Calculated properties

ZnIn in Pmma
functional: DFT (PBE)
electronic density of states near the Fermi level (within about 0.2 eV): 0.389 states/eV per atom
average Fermi velocity: 11.84 10⁵ m/s